DFT results

DFT-PBEsol predicts that ZrNb<sub>3</sub>Si<sub>2</sub> (Fmm2, #42) ((010) plane strained biaxially by +2%) has a cell volume per atom of 17.0 Å^3/atom.